Computed values

Crystal, Case, Theory, Remark, Result
a free-standing (100) film of 6 cation layers cut from polar orthorhombic (Pca21) ZrO2, "polar axis c, with 1 H2O taken up on each face per 26 Å² cell", PBEsol on r2SCAN+rVV10 geometries, not checked against measurements, E_form from bulk monoclinic P21/c and free molecular H₂O at 0 K 139.2 meV per cation; energy of the uncleaved crystal above the bulk monoclinic phase (space group P21/c) 52.3 meV per cation
T-phase (P42/nmc) Hf₀.₅Zr₀.₅O₂ (110) film with 2 layers of metal ions and vacuum on both sides, "3.6 x 3.6 x 5.2 Å reference cell for hkl, interleaved Hf and Zr planes, top and bottom surfaces each with 2 H₂O adsorbed per 26 Å² cell", PBEsol on r2SCAN+rVV10 geometries, not checked against measurements, E_form from bulk monoclinic P21/c and free molecular H₂O at 0 K -134.4 meV per cation; energy of the uncleaved crystal above the bulk monoclinic phase (space group P21/c) 106.6 meV per cation
T-phase (P42/nmc) HfO₂ (101) film with 2 layers of metal ions and vacuum on both sides, "indexed with a = 3.6 Å, b = 3.6 Å, c = 5.2 Å, coverage of 4 H₂O per 45 Å² on each surface", HSE06 on r2SCAN+rVV10 geometries, not checked against measurements; it may have no barrier to the lower form; only metastable, E_form from bulk monoclinic P21/c and free molecular H₂O at 0 K 3.1 meV per cation